Calculated properties

- monoclinic hafnia (P2<sub>1</sub>/c, No. 14), Ta at an interstitial site (Ta<sub>i</sub>), spin magnetic moments of 1 and 0 μB in charge states +4 and +3, respectively: HISS (remark: the spin is unsure; an unsure charge correction; such values missed their lab check) structural relaxation energy of the q = +4 state from the atomic positions of the q = +3 state 0.84 eV, HR factor, q = +4, starting at the q = +3 geometry 18, effective phonon frequency ħΩ for charge state +4 in the +4/+3 configuration coordinate diagram 38 meV, structural relaxation energy of the q = +3 state from the atomic positions of the q = +4 state 0.82 eV, HR factor, q = +3, starting at the q = +4 geometry 18, effective phonon frequency ħΩ for charge state +3 in the +4/+3 configuration coordinate diagram 37 meV